Calculated properties

formula, symmetry, theory, remark, ΔH_mix relative to Hf2Zr2S5Te3 (Pm) and Hf2Zr2Se5Te3 (Pm) [meV per atom]
Hf2Zr2Se4STe3, Pm, r²SCAN+D3(BJ), doubtful: the cell and its end members may not have kept one structure, 0.564
Hf2Zr2Se3S2Te3, "Pm, monoclinic", r²SCAN+D3(BJ)-ATM, doubtful: the cell and its end members may not have kept one structure, 1.256